LiGeN (space group P6₃mc)
functional: r2SCAN+rVV10
lithium electric field gradient (Vzz): 0.063 ×10²¹ V/m²
ηQ(Li): 0.00
magnitude of the Li quadrupole coupling constant: 0.061 MHz
highest-frequency Li NQR line: 0.030 MHz
germanium electric field gradient (Vzz): -16.4 ×10²¹ V/m²
ηQ(Ge): 0.00

Ga₂RhHf (space group Cmcm)
functional: r²SCAN
hafnium electric field gradient (Vzz): -14.2 ×10²¹ V/m²
ηQ(Hf): 0.36
magnitude of the Hf quadrupole coupling constant: 1159 MHz
highest-frequency Hf NQR line: 245 MHz
rhodium electric field gradient (Vzz): 5.78 ×10²¹ V/m²
ηQ(Rh): 0.39

NaTlAs2O6 (space group C2/c)
functional: r²SCAN
arsenic electric field gradient (Vzz): -19.1 ×10²¹ V/m²
ηQ(As): 0.52
magnitude of the As quadrupole coupling constant: 144 MHz
highest-frequency As NQR line: 75.1 MHz

InTiZr₂N (space group P4/mmm)
functional: r²SCAN
zirconium electric field gradient (Vzz): -12.0 ×10²¹ V/m²
ηQ(Zr): 0.12
magnitude of the Zr quadrupole coupling constant: 51.0 MHz
highest-frequency Zr NQR line: 15.2 MHz
titanium electric field gradient (Vzz): -9.63 ×10²¹ V/m²
ηQ(Ti): 0.00